{"compound": "BN", "system": "recoiling B atom, hexagonal BN structure, bonded to 3 N, 192-atom cell at 0 K, at r2SCAN+rVV10's lattice, kicked along [-0.54 -0.46 1 0.4], 43° from pointing at a bonded neighbour, on a line that passes 0.8 Å from the B atom 5.0 Å ahead", "method": "r²SCAN molecular dynamics", "peak kinetic energy of any non-PKA atom (11.9 eV recoil) [eV]": 1.5, "peak kinetic energy of any non-PKA atom (14.3 eV recoil) [eV]": 1.5, "peak kinetic energy of any non-PKA atom (17.2 eV recoil) [eV]": 1.6, "peak kinetic energy of any non-PKA atom (20.6 eV recoil) [eV]": 2.1, "peak kinetic energy of any non-PKA atom (24.8 eV recoil) [eV]": 2.5, "peak kinetic energy of any non-PKA atom (29.7 eV recoil) [eV]": 2.2}
{"compound": "gallium(III) phosphide", "space_group": "F-43m", "system": "struck Ga lattice atom, bonded to 4 P, 144-atom cell at 0 K, kicked along [0.27 -0.77 1], 48° from pointing at a bonded neighbour, on a line that passes 0.9 Å from the Ga atom 3.8 Å ahead", "method": "r²SCAN molecular dynamics", "peak kinetic energy of any non-PKA atom (6.91 eV recoil) [eV]": 1.4, "peak kinetic energy of any non-PKA atom (8.29 eV recoil) [eV]": 1.7, "peak kinetic energy of any non-PKA atom (9.95 eV recoil) [eV]": 2.2, "peak kinetic energy of any non-PKA atom (11.9 eV recoil) [eV]": 2.7, "peak kinetic energy of any non-PKA atom (13.1 eV recoil) [eV]": 1.1, "peak kinetic energy of any non-PKA atom (14.3 eV recoil) [eV]": 1.2}
{"compound": "gallium(III) nitride", "space_group": "P63mc", "system": "struck Ga lattice atom, wurtzite structure, bonded to 4 N, 192-atom cell at 0 K, kicked about 3° off the line of one of its bonds, towards that neighbour, 3° from pointing at a bonded neighbour, 108° from the c axis, on a line that passes 0.1 Å from the N atom 1.9 Å ahead", "method": "r²SCAN molecular dynamics", "peak kinetic energy of any non-PKA atom (11.9 eV recoil) [eV]": 4.0, "peak kinetic energy of any non-PKA atom (14.3 eV recoil) [eV]": 5.0, "peak kinetic energy of any non-PKA atom (17.2 eV recoil) [eV]": 6.3, "peak kinetic energy of any non-PKA atom (20.6 eV recoil) [eV]": 7.9, "peak kinetic energy of any non-PKA atom (24.8 eV recoil) [eV]": 9.8, "peak kinetic energy of any non-PKA atom (27.1 eV recoil) [eV]": 10.9}
{"compound": "gallium antimonide", "space_group": "F-43m", "system": "struck Sb lattice atom, bonded to 4 Ga, 144-atom cell at 0 K, kicked along [0.17 -1 0.01], 48° from pointing at a bonded neighbour, on a line that passes 1.8 Å from the Ga atom 4.8 Å ahead", "method": "r²SCAN molecular dynamics", "peak kinetic energy of any non-PKA atom (6.91 eV recoil) [eV]": 1.2, "peak kinetic energy of any non-PKA atom (8.29 eV recoil) [eV]": 1.3, "peak kinetic energy of any non-PKA atom (9.95 eV recoil) [eV]": 2.3, "peak kinetic energy of any non-PKA atom (11.9 eV recoil) [eV]": 1.7, "peak kinetic energy of any non-PKA atom (14.3 eV recoil) [eV]": 2.0, "peak kinetic energy of any non-PKA atom (15.7 eV recoil) [eV]": 1.5}
{"compound": "tungsten disulphide", "system": "struck W lattice atom, 2H polytype, bonded to 6 S, 150-atom cell at 0 K, at r2SCAN+rVV10's lattice, kicked along [0.69 0.31 -1 -0.51], 31° from pointing at a bonded neighbour, on a line that passes 1.2 Å from the S atom 2.1 Å ahead", "method": "r²SCAN molecular dynamics", "peak kinetic energy of any non-PKA atom (6.91 eV recoil) [eV]": 1.1, "peak kinetic energy of any non-PKA atom (11.9 eV recoil) [eV]": 2.3, "peak kinetic energy of any non-PKA atom (14.3 eV recoil) [eV]": 2.5, "peak kinetic energy of any non-PKA atom (15.7 eV recoil) [eV]": 3.8, "peak kinetic energy of any non-PKA atom (17.2 eV recoil) [eV]": 3.1}
{"compound": "hafnium dioxide", "system": "struck Hf lattice atom, monoclinic baddeleyite structure, axes a < b < c, β = 99°, bonded to 7 O, 192-atom cell at 0 K, kicked along [-1 0.71 -0.52], 22° from pointing at a bonded neighbour, on a line that passes 0.8 Å from the O atom 4.9 Å ahead", "method": "r²SCAN molecular dynamics", "peak kinetic energy of any non-PKA atom (11.9 eV recoil) [eV]": 1.5, "peak kinetic energy of any non-PKA atom (17.2 eV recoil) [eV]": 2.2, "peak kinetic energy of any non-PKA atom (20.6 eV recoil) [eV]": 2.8, "peak kinetic energy of any non-PKA atom (24.8 eV recoil) [eV]": 3.6, "peak kinetic energy of any non-PKA atom (29.7 eV recoil) [eV]": 4.6, "peak kinetic energy of any non-PKA atom (32.6 eV recoil) [eV]": 5.2}
{"compound": "indium(III) phosphide", "space_group": "F-43m", "system": "struck P lattice atom, bonded to 4 In, 144-atom cell at 0 K, kicked along [-0.08 -1 -0.75], 33° from pointing at a bonded neighbour, on a line that passes 0.7 Å from the P atom 4.1 Å ahead", "method": "r²SCAN molecular dynamics", "peak kinetic energy of any non-PKA atom (6.91 eV recoil) [eV]": 1.3, "peak kinetic energy of any non-PKA atom (8.29 eV recoil) [eV]": 1.5, "peak kinetic energy of any non-PKA atom (9.95 eV recoil) [eV]": 1.8, "peak kinetic energy of any non-PKA atom (11.9 eV recoil) [eV]": 2.1, "peak kinetic energy of any non-PKA atom (14.3 eV recoil) [eV]": 2.3, "peak kinetic energy of any non-PKA atom (15.7 eV recoil) [eV]": 2.5}
{"compound": "aluminum trifluoride", "system": "struck F lattice atom, α-AlF3 structure, bonded to 2 Al, 176-atom cell at 0 K, kicked along [-0.74 -0.26 1 0.58], 97° from pointing at a bonded neighbour, on a line that passes 0.1 Å from the F atom 2.9 Å ahead", "method": "r²SCAN molecular dynamics", "peak kinetic energy of any non-PKA atom (11.9 eV recoil) [eV]": 5.2, "peak kinetic energy of any non-PKA atom (14.3 eV recoil) [eV]": 7.1, "peak kinetic energy of any non-PKA atom (17.2 eV recoil) [eV]": 9.4, "peak kinetic energy of any non-PKA atom (20.6 eV recoil) [eV]": 12.2, "peak kinetic energy of any non-PKA atom (22.6 eV recoil) [eV]": 13.9, "peak kinetic energy of any non-PKA atom (24.8 eV recoil) [eV]": 15.7}